Calculated properties

Calculations on HfCdZnGeO6 [R3, No. 146] (+2.25% biaxial strain parallel to (0001), zero out-of-plane strain) with HSE yield a theoretical energy band gap of 3.65 eV. Calculations on hafnium tin oxide (HfSn3O8) [Cmmm, No. 65] with HSE yield a theoretical energy band gap of 3.66 eV. Calculations on TaVW2 intermetallic [Pmmm, No. 47] (cell parameters taken from TaTiW2) with r²SCAN yield a theoretical energy band gap of 0.00 eV. Calculations on Li4TeSeO8 [Amm2, No. 38] (+3% biaxial strain parallel to (001), zero out-of-plane strain) with HSE06@PBE yield a theoretical energy band gap of 4.36 eV.